DFT results

According to r2SCAN, Rb3K2PuO6 [C2/m] has a Pu local moment of 1.21 μ_B.
At the r2SCAN shifted to the HSE06 gap level, monoclinic Ca2LaRuO6 [#7] shows a direct absorption onset at α = 1 μm⁻¹ of 2.90 eV, a theoretical blueshift of the absorption onset from the bandgap of 0.05 eV, a direct absorption onset at α = 10 μm⁻¹ of 3.10 eV, an optical absorption coefficient for vertical transitions at a wavelength of 589 nm of 0.00 per μm and a theoretical maximum power conversion efficiency of a 0.5 μm thick solar cell from direct absorption of 5.5 %.
At the r2SCAN level, orthorhombic MnZn6Ga [#38] shows a principal component of the electric field gradient at the manganese site of -0.77 ×10²¹ V/m², a manganese electric field gradient (EFG) asymmetry parameter of 0.17, a size of the Mn NMR quadrupolar coupling CQ of 6.14 MHz, a max. NQR freq. (Mn) of 1.83 MHz, a principal component of the electric field gradient at the gallium site of 3.01 ×10²¹ V/m² and a gallium electric field gradient (EFG) asymmetry parameter of 0.30.
At the r2SCAN level, triclinic Li2TeO3 (lithium tellurite) [#2] shows a band gap Eg neglecting spin-orbit coupling (r2SCAN) of 3.80 eV.
At the r2SCAN level, monoclinic Ca2AlTiO6 [#14] shows a magnetic moment per atom of 0.10 μ_B/atom.
According to r2SCAN, orthorhombic PrNiGa [#62] has a real part of the dielectric function at 633 nm of 4.7 and an ε2 at 633 nm of 21.
According to r2SCAN, monoclinic HfZrTiPd4As4 [#6] has a D(EF) of 0.13 per eV per atom.
According to r2SCAN, orthorhombic CaLa2N2 [#71] has an interband contribution to ε2 at 0.5 eV of 11, an interband contribution to ε2 at 0.75 eV of 7.9, an interband contribution to ε2 at 1 eV of 7.1, an interband contribution to ε2 at 1.25 eV of 5.9, an interband contribution to ε2 at 1.5 eV of 5.8 and an interband contribution to ε2 at 2 eV of 3.5.